Calculated properties

r2SCAN+rVV10 run on slab model of the orthorhombic Pca21 Hf0.5Zr0.5O2 (111) surface (free-standing, 5 cation layers), polarization along c, alternating Hf and Zr planes, 1 O per 45 Å² cell on each surface replaced by 2 Cl each (remark: not checked against measurements; it may have no barrier to the lower form; only metastable) finished: E_vac at the face with positive polarisation charge referenced to E_vac at the face with negative polarisation charge = -2.21 eV, ionisation energy change ΔIE from the bare film (bulk band-edge reference, two-face average) = 0.59 eV
r2SCAN+rVV10 run on slab model of the orthorhombic Pca21 HfO2 (011) surface (free-standing, 8 cation layers), P ∥ c, 1 NH3(ads) per face, 37 Å² cell (remark: not checked against measurements; it may have no barrier to the lower form; sensitive to the arrangement of H; only metastable) finished: E_vac at the face with positive polarisation charge referenced to E_vac at the face with negative polarisation charge = -2.41 eV
PBEsol on r2SCAN+rVV10 geometries run on slab model of the orthorhombic Pca21 ZrO2 (001) surface (free-standing, 6 cation layers), polar axis c, with 2 × (OH⁻ added on the positive face and H⁺ added on the negative face) per 27 Å² cell, faces named by its polarization as cut (remark: not checked against measurements; the film left that phase as it relaxed, and what it became depends on the search; sensitive to the arrangement of H) finished: E_vac at the face with positive polarisation charge referenced to E_vac at the face with negative polarisation charge = 0.00 eV